crystal  system  theory  remark  result
a-InGaZnO4 obtained at a quenching rate of 3 K ps⁻¹  In atom (bonded to 5 O at 2.00 to 2.28 Å), sample 2, generated by quenching, no defect introduced  r2SCAN  such values missed their lab check, which had only other elements; a learned potential made the glass  ¹¹⁵In quadrupole coupling C_Q (eQV_zz/h) -333 MHz; quadrupolar asymmetry parameter ηQ 0.25
amorphous mixed oxide of indium, gallium and zinc in the atomic proportions 3:1:2  In atom (neighbours O at 2.09, 2.13, 2.30 and 2.34 Å; H at 1.74 Å; nearest metal Ga at 3.07 Å; 1.74 Å from the defect) at interstitial H (charge -1; as H on metal; nearest metals In at 1.7 Å, Ga at 2.9 Å, In at 3.0 Å, In at 3.4 Å and In at 3.4 Å)  r2SCAN  such values missed their lab check, which had only other elements; a learned potential made the glass; usually not the lowest form at this charge; the sign means little, as η is near 1  ¹¹⁵In quadrupole coupling C_Q (eQV_zz/h) 418 MHz; quadrupolar asymmetry parameter ηQ 0.92
In2O3 with an amorphous structure  In atom (bonded to 6 O at 2.11 to 2.36 Å), sample 2, generated by quenching, no defect introduced  HSE06 on r²SCAN geometries  such values missed their lab check, which had only other elements; a learned potential made the glass  ¹¹⁵In quadrupole coupling C_Q (eQV_zz/h) -150 MHz
amorphous mixed oxide of indium, gallium and zinc in the atomic proportions 4:1:1  In atom (bonded to 6 O at 2.11 to 2.49 Å), sample 2, generated by quenching, no defect introduced  r2SCAN  such values missed their lab check, which had only other elements; a learned potential made the glass; the sign means little, as η is near 1  ¹¹⁵In quadrupole coupling C_Q (eQV_zz/h) 157 MHz; quadrupolar asymmetry parameter ηQ 0.91
amorphous mixed oxide of indium, gallium and zinc in the atomic proportions 3:1:1  In atom (bonded to 6 O; 2.76 Å from the defect) at interstitial H (charge -1; as a hydroxyl; nearest metals Ga at 2.3 Å, In at 2.5 Å, In at 2.5 Å, In at 2.8 Å and Ga at 2.9 Å)  LAK on r²SCAN geometries  such values missed their lab check, which had only other elements; a learned potential made the glass; it may ionize in a larger cell; metals trap two of the electrons, and in HSE06 such forms are almost never as stable as charge +1; includes a lasting rearrangement of the glass  ¹¹⁵In quadrupole coupling C_Q (eQV_zz/h) -268 MHz
amorphous In-Ga oxide (In:Ga = 3:1)  In atom (bonded to 5 O; 2.78 Å from the defect) at interstitial H (charge -1; as a hydroxyl; nearest metals In at 2.6 Å, Ga at 2.6 Å, In at 2.8 Å, In at 2.8 Å and In at 3.1 Å)  r2SCAN  such values missed their lab check, which had only other elements; a learned potential made the glass; it may ionize in a larger cell; metals trap two of the electrons, and in HSE06 such forms are almost never as stable as charge +1; includes a lasting rearrangement of the glass; the sign means little, as η is near 1  ¹¹⁵In quadrupole coupling C_Q (eQV_zz/h) 142 MHz; quadrupolar asymmetry parameter ηQ 0.98
amorphous In-Ga-Zn oxide (In:Ga:Zn = 2:1:1)  In atom (bonded to 6 O; 3.79 Å from the defect) at an O vacancy holding two H (charge 0; as two H on metals; the missing O was bonded to 2 Ga and 1 Zn; nearest metals Ga at 1.9 Å, Zn at 1.9 Å, Ga at 2.2 Å, Ga at 2.8 Å and In at 3.6 Å)  r2SCAN  such values missed their lab check, which had only other elements; a learned potential made the glass; includes a lasting rearrangement of the glass; the sign means little, as η is near 1  ¹¹⁵In quadrupole coupling C_Q (eQV_zz/h) -120 MHz; quadrupolar asymmetry parameter ηQ 0.96
amorphous mixed oxide of indium, gallium and zinc in the atomic proportions 10:1:1  In atom (bonded to 6 O at 2.13 to 2.26 Å), sample 1, generated by quenching, no defect introduced  HSE06 on r²SCAN geometries  such values missed their lab check, which had only other elements; a learned potential made the glass  ¹¹⁵In quadrupole coupling C_Q (eQV_zz/h) 146 MHz